First-principles data

| Formula | Symmetry | Method | Remark | Result |
|---|---|---|---|---|
| La2Pd4CuP3 | #115 | DFT-r2SCAN | - | calculated band gap 0.00 eV |
| Ca3Al2 | C2/c | DFT-r2SCAN | - | mean Bader charge (Ca) 1.26 e; mean Bader charge (Al) -1.89 e |
| ZrTi2Co | #123 | DFT-r2SCAN | - | width of hyperbolic range 0.00 eV; mean interband ε2 from 800 to 2500 nm 44 |
| Ca8Al | #139 | DFT-r2SCAN | metallic, and in good metals electrons carry most of the heat | bulk over shear modulus 1.65; longitudinal sound speed 4.69 km/s; transverse sound speed 2.71 km/s; mean sound speed 3.01 km/s; Debye temperature 268 K; minimum lattice thermal conductivity 0.50 W/(m K) |